Simulation summary

According to LDA, ZrTiCu (space group I4mm, No. 107) (remark: doubtful: it includes the strain energy of another functional's geometry) has a ΔE_f of -0.10 eV atom⁻¹.
At the HSE06 level, Ir2PdSi2 (space group P4/mbm, No. 127) (remark: doubtful: it includes the strain energy of another functional's geometry) shows a ΔE_f of -0.72 eV atom⁻¹.
According to PBEsol, LaB2C2 (space group P4/mbm, No. 127) has a ΔE_f of -0.48 eV atom⁻¹.
At the r2SCAN+SOC level, WRu2Si (space group P4/mmm, No. 123) shows a ΔE_f of -0.36 eV atom⁻¹.
According to PET-OMAD-S (machine-learned potential), Nb2WSi3Ge3 (space group C2, No. 5) has a ΔE_f of -0.41 eV atom⁻¹.
At the HSE06 level, Nb8Co (space group I4/mmm, No. 139) shows a ΔE_f of 0.05 eV atom⁻¹.
According to r2SCAN+rVV10, Pt3Ni4Al7 (space group P4/mmm, No. 123) has a ΔE_f of -0.79 eV atom⁻¹.
At the LDA level, Pb6Sn6S8Te3Se (space group Cm) (remark: doubtful: it includes the strain energy of another functional's geometry) shows a ΔE_f of -0.46 eV atom⁻¹.
At the PBEsol level, TiNb5Co4Ni2 (space group Imm2, No. 44) shows a ΔE_f of -0.20 eV atom⁻¹.
At the r2SCAN level, SrAg2GeS4 (space group I222, No. 23) shows a ΔE_f of -0.91 eV atom⁻¹.
According to HSE06, ordered TaVSi2As1.5P0.5 (space group I4mm, No. 107) has a ΔE_f of -0.58 eV atom⁻¹.
According to LDA, Sr3GeO (space group Imma, No. 74) has a ΔE_f of -1.78 eV atom⁻¹.
According to r2SCAN, Ta4GaTe4S4 (space group F-43m) has a ΔE_f of -0.82 eV atom⁻¹.
According to PBEsol, LaYSbBi (space group R3m, No. 160) has a ΔE_f of -1.12 eV atom⁻¹.
According to PBEsol, La3Li3Bi4 (space group I-43d, No. 220) has a ΔE_f of -0.77 eV atom⁻¹.
At the PBEsol level, calcium nitride fluoride (Ca2NF) (space group Fd-3m, No. 227) shows a ΔE_f of -2.11 eV atom⁻¹.
Experiment gives NiSn (phase not stated) a formation enthalpy of -62.7 kJ/mol (298 K). At the r2SCAN+rVV10 level, NiSn (space group P6/mmm, No. 191) (remark: doubtful: it includes the strain energy of another functional's geometry) shows a ΔE_f of -0.20 eV atom⁻¹.
At the r2SCAN level, Ga2Al3O8 (space group C2/m, No. 12) shows a ΔE_f of -2.61 eV atom⁻¹.
According to PET-MAD-S 1.6 (machine-learned potential), Li3YAs2 (space group P-3m1, No. 164) has a ΔE_f of -1.16 eV atom⁻¹.
At the r2SCAN level, Ti4Ag3Au5 (space group Imm2) shows a ΔE_f of -0.23 eV atom⁻¹.
According to SevenNet-0 (machine-learned potential), FeRh2Pt (space group I-4m2, No. 119) has a ΔE_f of -0.10 eV atom⁻¹.
At the PBEsol level, Ti6IrCo (space group I4/mmm, No. 139) shows a ΔE_f of -0.36 eV atom⁻¹.
According to PBEsol, Lu2Te3 (space group R-3) has a ΔE_f of -1.28 eV atom⁻¹.
At the BEEF-vdW level, Ga3AlAs2Sb2 (space group Amm2) shows a ΔE_f of -0.24 eV atom⁻¹.
At the vdW-DF3-opt1 level, ordered Sn0.8Ge0.2SSe (space group Cm, No. 8) (remark: doubtful: it includes the strain energy of another functional's geometry) shows a ΔE_f of -0.36 eV atom⁻¹.
According to HSE06, MgLaCu2Al (space group I-4m2, No. 119) (remark: doubtful: it includes the strain energy of another functional's geometry) has a ΔE_f of -0.26 eV atom⁻¹.
According to HSE06, Ba3Sr2Pd (space group Immm, No. 71) has a ΔE_f of -0.26 eV atom⁻¹.
According to HSE06, Pd2InGa (space group P4/mmm) (remark: doubtful: it includes the strain energy of another functional's geometry) has a ΔE_f of -0.73 eV atom⁻¹.
According to rVV10, ordered GeTe0.75Se0.25 (space group R-3m, No. 166) has a ΔE_f of -0.13 eV atom⁻¹.
According to BEEF-vdW, ZrTa2WC4 (space group I-4m2) (remark: doubtful: it includes the strain energy of another functional's geometry) has a ΔE_f of -0.49 eV atom⁻¹.
At the SevenNet-l3i5 (machine-learned potential) level, FeGaAl (space group I4mm, No. 107) shows a ΔE_f of -0.28 eV atom⁻¹.
At the r2SCAN level, MgHfIr2 (space group Fm-3m, No. 225) shows a ΔE_f of -0.96 eV atom⁻¹.